First-principles data

Formula, Space group, System, Functional, Volume change (at 8.8% shear strain) [%], Volume change (at 9.6% shear strain) [%], Volume change (at 10.5% shear strain) [%]
BN, P6_3/mmc, "layered hexagonal, shear on the (0001) plane toward [1-100], all other stress components held at zero", r²SCAN+rVV10, 0.5, 0.6, 0.7